## ikunolite (Bi₄S₃) in R3̄m
r²SCAN+rVV10 results
average vibrational frequency of the bismuth atoms: 74 cm⁻¹
average vibrational frequency of the sulfur atoms: 175 cm⁻¹

## TaSbF₁₀ in P1̄, n-type carriers
HSE06 + spin-orbit coupling results
largest ratio of power factor to scattering time at room temperature: 4.3 ×10¹⁰ W/(m K² s)
largest ratio of power factor to scattering time at 600 K: 8.7 ×10¹⁰ W/(m K² s)
largest ratio of power factor to scattering time at 900 K: 11 ×10¹⁰ W/(m K² s)

## La₃Ga₂AlO₉ in P3̄m1, holes in the valence band
HSE06 + spin-orbit coupling results
largest ratio of power factor to scattering time at room temperature: 42 ×10¹⁰ W/(m K² s)
largest ratio of power factor to scattering time at 600 K: 80 ×10¹⁰ W/(m K² s)
largest ratio of power factor to scattering time at 900 K: 100 ×10¹⁰ W/(m K² s)

## ZnSn(BO₃)₂ in R3̄
r2SCAN results
calculated direct gap E_g,dir with spin-orbit coupling included: 4.34 eV